{"formula": "(110) ordered RuGe₀.₅Sn₀.₅ surface", "sg": "P4/mmm, tetragonal", "case": "d_slab = 6.5 Å", "xc": "MACE-MPA-0 (machine-learned potential)", "surface energy σ [J m-2]": 1.05}
{"formula": "(110) Co₂Pt₂Cu surface", "sg": "Imm2, orthorhombic", "case": "d_slab = 8.5 Å", "xc": "HISS", "remark": "doubtful: it includes the strain energy of another functional's geometry", "surface energy σ [J m-2]": 1.38}
{"formula": "(112̄0) MnCuGa surface", "sg": "P6̄m2, hexagonal", "case": "d_slab = 4.1 Å", "xc": "HSE06", "remark": "doubtful: it includes the strain energy of another functional's geometry", "surface energy σ [J m-2]": 1.18}
{"formula": "(100) LuCoH₃ surface", "sg": "Cmcm, orthorhombic", "case": "d_slab = 3.5 Å", "xc": "WC", "remark": "doubtful: it includes the strain energy of another functional's geometry", "surface energy σ [J m-2]": 1.60}